r²SCAN+rVV10 gives the I41/amd Sn(100)/Im-3m Ta(110) interface, coincidence cell 2 an interface separation energy of 2.95 J m-2, a shortest nearest-neighbour distance across the interface of 2.82 angstrom and an interfacial contact potential of -0.792 eV. r²SCAN+rVV10 predicts that a vertical YOI/Cu2WS4 heterostructure of monolayers has an interface binding energy of 10.7 meV Å⁻², a separation between the two sheets of 3.55 angstrom and a dipole-induced potential step at the interface of -0.0628 eV. r²SCAN+rVV10 with HSE06 band edges predicts that F-43m ZnS(100)/Fm-3m LiCl(100) has a valence band offset of the film with respect to the substrate of 2.69 eV and a conduction band offset of the film with respect to the substrate of -1.80 eV. r²SCAN+rVV10 gives the P-3m1 Nd2O2S(0001)/Fm-3m CeO2(111) interface an interface separation energy of 2.08 J m-2, a shortest nearest-neighbour distance across the interface of 2.37 angstrom and an interfacial dipole shift of -0.541 eV. r²SCAN+rVV10 predicts that the P-62m CaP(10-10)/Fm-3m CaS(100) interface has an interface separation energy of 0.746 J m-2, a shortest nearest-neighbour distance across the interface of 2.79 angstrom and an interfacial dipole shift of 0.107 eV. r²SCAN+rVV10 gives the I-42m Cu2CdSiTe4(001)/F-43m InAs(100) interface an interface separation energy of 1.07 J m-2, a shortest nearest-neighbour distance across the interface of 2.36 angstrom and an interfacial dipole shift of -0.523 eV. r²SCAN+rVV10 with HSE06 band edges gives F-43m InSb(110)/I-42d CuInSe2(110) a valence band offset of the film with respect to the substrate of 0.620 eV. r²SCAN+rVV10 predicts that the Pa-3 PdAs2(100)/Fd-3m Ti2C(100) interface has an interface separation energy of 2.72 J m-2, a shortest nearest-neighbour distance across the interface of 2.09 angstrom and an interfacial contact potential of 0.972 eV. HSE06 with r²SCAN's spin-orbit shift gives a vertical InOBr/Mo0.5W0.5Se2 heterostructure of monolayers a computed E_g(bottom layer) of 1.76 eV and a computed E_g(top layer) of 3.65 eV. r²SCAN+rVV10 predicts that the P63/mmc Hf(0001)/P63/mcm Ti5Si3(0001) interface has an interface separation energy of 3.68 J m-2, a shortest nearest-neighbour distance across the interface of 2.59 angstrom and an interfacial contact potential of 0.159 eV. r²SCAN+rVV10 gives the Fm-3m Ag(100)/Fm-3m SrS(100) interface, coincidence cell 2 a shortest nearest-neighbour distance across the interface of 2.72 angstrom and an interfacial dipole shift of 1.64 eV. r²SCAN+rVV10 with HSE06 band edges predicts that P63mc CdSe(11-20)/I-42d SiO2(100), coincidence cell 2 has a valence band offset of the film with respect to the substrate of 3.35 eV and a conduction band offset of the film with respect to the substrate of -3.02 eV. r²SCAN+rVV10 gives the I4/mmm Pt2Si(112)/Fm-3m Co2FeSi(110) interface an interface separation energy of 3.96 J m-2, a shortest nearest-neighbour distance across the interface of 2.42 angstrom and an interfacial contact potential of 0.438 eV. r²SCAN+rVV10 predicts that the P-3m1 TiSe2(0001)/Fm-3m Cs2TeCl6(111) interface (remark: this method failed a lab check: work of separation) has an interface separation energy of 0.222 J m-2. r²SCAN+rVV10 with HSE06 band edges gives P21/c Ba3P14(010)/P63/mmc MoSe2(0001), coincidence cell 2 a valence band offset of the film with respect to the substrate of -0.528 eV and a conduction band offset of the film with respect to the substrate of 0.505 eV. r²SCAN gives Ti8N5 [P-4m2] a rigidity modulus of 105 GPa and an elastic modulus (E) of 271 GPa. r²SCAN+rVV10 predicts that the Cmcm LaRh(010)/F-43m ScAuSn(100) interface has a shortest nearest-neighbour distance across the interface of 2.74 angstrom and an interfacial dipole shift of -1.24 eV. r²SCAN gives a TiC/BP(110) Schottky junction an areal energy density of the interface of 0.207 J m-2. r²SCAN+rVV10 predicts that Im-3m K(100) on P4/nmm CuMnAs(001) has an interface separation energy of 0.977 J m-2, a shortest nearest-neighbour distance across the interface of 3.20 angstrom and an interfacial contact potential of -3.16 eV. r²SCAN+rVV10 predicts that the P42/mnm TiO2(100)/P4/nmm NaMgAs(001) interface has an interface separation energy of 0.636 J m-2, a shortest nearest-neighbour distance across the interface of 2.21 angstrom and an interfacial dipole shift of 2.20 eV. r²SCAN+rVV10 with HSE06 band edges predicts that C2/c BiVO4(110)/P63/mmc AgAlO2(11-20) has a valence band offset of the film with respect to the substrate of -0.602 eV and a conduction band offset of the film with respect to the substrate of -0.340 eV. r²SCAN+rVV10 gives Sn3Te4 [R-3m] a bulk elastic modulus of 33 GPa. r²SCAN+rVV10 gives the Im-3m Cr(110)/F-43m GaAs(110) interface (remark: this method failed a lab check: work of separation) an interface separation energy of 2.81 J m-2. r²SCAN+rVV10 with HSE06 band edges predicts that I41/amd ZrSiO4(110) on P42/mnm MgF2(100), fit 2 has a valence band offset of the film with respect to the substrate of 2.73 eV and a conduction band offset of the film with respect to the substrate of -0.410 eV.